First-principles data

the Ge-O bond scission of GeF3-OSi(OH)3 by water in aqueous solution, as a cluster model of Ge silicate (microsolvated by 3 additional waters, in pure water, associative channel) was studied in PBE0-D3(BJ)/SMD//B3LYP-D4 (remark: this method missed its lab check; the change with temperature is unreliable), where its base-10 logarithm of the per-bond Eyring rate (s⁻¹) in neat water at 80 °C equals 6.2 and its base-10 logarithm of the per-bond Eyring rate (s⁻¹) in neat water at 160 °C equals 7.3.